- SiH3SiH2(ads) → SiH3(ads) + SiH2(ads) on C54-phase TiSi2(111) with Si termination: rev-vdW-DF2 Si–Si distance at the transition state (breaking bond) 2.59 Å, ν‡ (magnitude of the imaginary frequency, fixed slab) 11 cm⁻¹, q_ads(TS), net Bader charge -0.19 e, ZPE correction to the forward barrier -0.02 eV
- the reaction cyclo[SiSiSi]* → SiSiSi* on Ru(0001): rev-vdW-DF2 Si–Si distance at the transition state (breaking bond) 3.68 Å, ν‡ (magnitude of the imaginary frequency, fixed slab) 67 cm⁻¹, q_ads(TS), net Bader charge 1.05 e, ZPE correction to the forward barrier -0.01 eV
- Si2H6* dissociation to 2 SiH3* on Cu(111): rev-vdW-DF2 (remark: it probably has a faster way to split) Si–Si distance at the transition state (breaking bond) 3.61 Å, ν‡ (magnitude of the imaginary frequency, fixed slab) 78 cm⁻¹, q_ads(TS), net Bader charge -0.07 e, ZPE correction to the forward barrier -0.02 eV
- reaction Si2* → 2 Si* on Ru/Si-terminated CsCl-type RuSi(110): rev-vdW-DF2 Si–Si distance at the transition state (breaking bond) 3.58 Å, ν‡ (magnitude of the imaginary frequency, fixed slab) 102 cm⁻¹, q_ads(TS), net Bader charge 0.79 e, ZPE correction to the forward barrier -0.02 eV
- Si2H6_ads → 2 SiH3_ads on PtSi(011) (Si-term., b < a < c): rev-vdW-DF2 Si–Si distance at the transition state (breaking bond) 2.54 Å, ν‡ (magnitude of the imaginary frequency, fixed slab) 207 cm⁻¹, q_ads(TS), net Bader charge 0.14 e, ZPE correction to the forward barrier -0.04 eV
- Si3H8(ads) → SiH3SiH2(ads) + SiH3(ads) on CoSi2(111) with Si termination: rev-vdW-DF2 Si–Si distance at the transition state (breaking bond) 2.58 Å, ν‡ (magnitude of the imaginary frequency, fixed slab) 178 cm⁻¹, q_ads(TS), net Bader charge 0.06 e, ZPE correction to the forward barrier -0.03 eV
- surface reaction SiSiSi_ads → Si2_ads + Si_ads on single-crystal Ir(111): rev-vdW-DF2 (remark: the barrier may be too low, as DFT didn't follow the whole path; a reactant or product has no intact minimum) Si–Si distance at the transition state (breaking bond) 3.94 Å, ν‡ (magnitude of the imaginary frequency, fixed slab) 61 cm⁻¹, q_ads(TS), net Bader charge 2.37 e, ZPE correction to the forward barrier -0.01 eV
- splitting of SiCl2SiCl3* into SiCl3* + SiCl2* on the mixed nickel/silicon-terminated NiSi(111) surface: rev-vdW-DF2 (remark: an earlier saddle may be higher) Si–Si distance at the transition state (breaking bond) 3.25 Å, ν‡ (magnitude of the imaginary frequency, fixed slab) 57 cm⁻¹, q_ads(TS), net Bader charge -0.51 e, ZPE correction to the forward barrier -0.03 eV
- reaction SiH2SiH2* → 2 SiH2* on Co/Si-terminated CoSi(100) precovered with 12.8 Si per nm², surface cell area 1.17 nm²: rev-vdW-DF2 Si–Si distance at the transition state (breaking bond) 3.07 Å, ν‡ (magnitude of the imaginary frequency, fixed slab) 155 cm⁻¹, q_ads(TS), net Bader charge -0.08 e, ZPE correction to the forward barrier -0.06 eV
- reaction Si2* → 2 Si* on Si-terminated tetragonal WSi2(112): rev-vdW-DF2 (remark: the saddle has no imaginary mode on a rigid slab; the surface itself rearranges) Si–Si distance at the transition state (breaking bond) 3.15 Å, q_ads(TS), net Bader charge 0.18 e, ZPE correction to the forward barrier -0.02 eV
- SiH2SiH2* → 2 SiH2* on Si-terminated Mo3Si(110): rev-vdW-DF2 (remark: a lower path, on which other bonds change too, may exist) Si–Si distance at the transition state (breaking bond) 3.57 Å, ν‡ (magnitude of the imaginary frequency, fixed slab) 121 cm⁻¹, q_ads(TS), net Bader charge -0.41 e, ZPE correction to the forward barrier 0.00 eV
- Si2(ads) → 2 Si(ads) on mixed-terminated (Al/Rh) RhAl(110): rev-vdW-DF2 Si–Si distance at the transition state (breaking bond) 3.39 Å, ν‡ (magnitude of the imaginary frequency, fixed slab) 76 cm⁻¹, q_ads(TS), net Bader charge 0.59 e, ZPE correction to the forward barrier -0.01 eV